Within r2SCAN meta-GGA, Ti₅Ni₄P₄ (I4/m) is found to have a mean Ti Bader volume of 10.4 Å^3, a mean Ni Bader volume of 11.2 Å^3 and a mean P Bader volume of 17.2 Å^3.
LiBaRh₂As₂ (P3̄m1) was studied in r2SCAN meta-GGA, where its Li-site V_zz equals 0.13 ×10²¹ V/m², its EFG asymmetry parameter η at the Li site equals 0.00, its Li quadrupolar coupling constant C_Q (absolute value) equals 0.123 MHz, its highest Li NQR frequency equals 0.061 MHz, its Ba-site V_zz equals -5.56 ×10²¹ V/m² and its EFG asymmetry parameter η at the Ba site equals 0.00.
Within r2SCAN+rVV10, LiScGeS₃ (P2₁/m) is found to have a mean Li Bader volume of 3.7 Å^3, a mean Sc Bader volume of 9.8 Å^3, a mean Ge Bader volume of 18.5 Å^3 and a mean S Bader volume of 28.5 Å^3.
Within r2SCAN+U, Cr₄OF₁₁ (P1) is found to have an avg. Bader charge (Cr) of 2.12 e, an avg. Bader charge (O) of -0.80 e and an avg. Bader charge (F) of -0.70 e.